Computed values

Within vdW-DF-cx, LuGaTe$_3$ [Cmc2$_1$, no. 36] is found to have a computed band gap E$_g$ of 0.30 eV. In4AlGaN6 [Pm] (+2% uniaxial strain along [100]) was studied in PET-OMat-S (machine-learned potential), where its average volume per atom equals 14.4 A^3/atom. Within TM, Ta$_2$WTi [F$\bar{4}$3m, no. 216] is found to have an average volume per atom of 16.9 A^3/atom. Within PET-MAD-S 1.6 (machine-learned potential), Zn2SiGeN4 [Pc] is found to have an aggregate shear-wave velocity V$_S$ of 4.505 km s⁻¹ and a Debye characteristic temperature from elastic data of 674.1 K. B2 MnPd [Pm-3m] (+5.4% shear strain between [110] and [001]) was studied in PBEsol+DMFT (remark: not the ground state), where its largest long-lived d-shell local moment in the paramagnetic state equals 3.976 μ_B and its largest instantaneous d-shell moment m$_{inst}$ equals 4.052 μ_B. Within SevenNet-l3i5 (machine-learned potential), RuRh$_3$Al$_4$ [Pmmm, no. 47] is found to have a heat of formation of -1.04 eV atom⁻¹. Within DFT-r2SCAN, RbAlC$_2$O$_6$ [R$\bar{3}$, no. 148] is found to have a D$_{calc}$ of 3.169 g cm⁻³, a mean NN distance of 1.505 Å, a lattice parameter a of 4.725 Å, a c of 18.90 Å and a ⟨d$_{NN}$⟩ (Rb site, 6-fold coordination) of 2.859 Å. Within DFT-PBEsol, Rb$_2$InH$_5$ [I4mm, no. 107] (remark: without LO-TO splitting) is found to have a highest-frequency Γ mode without LO–TO splitting of 1570 1/cm. Within rVV10, CoTeI [Pmmn, no. 59] (+2.4% uniaxial strain along [100]) is found to have a lowest q = 0 optical phonon frequency ν$_{opt}$ (minus sign if imaginary) of 51.26 1/cm. Within DFT-PBEsol, HfFe$_5$ [F$\bar{4}$3m, no. 216] (+2.4% uniaxial strain along [110]) is found to have a mean density of states in a window of roughly ±0.2 eV centred on E$_F$ of 0.843 states/eV per atom, a degree of spin polarisation around E$_F$ of -21.36 %, a maximum local spin moment of 2.840 μ_B, an E$_{strain}$ of 4.956 meV/atom and a uniaxial tensile stress (negative in compression) of 5.413 GPa. Within DFT-r2SCAN, ordered CuIn$_{0.5}$Ga$_{0.5}$O$_2$ [P2/m, no. 10] is found to have a Debye characteristic temperature from elastic data of 407.8 K. Within DFT (LDA), Pb$_2$CdSn$_2$S$_5$ [R$\bar{3}$m, no. 166] is found to have a heat of formation of -0.55 eV atom⁻¹.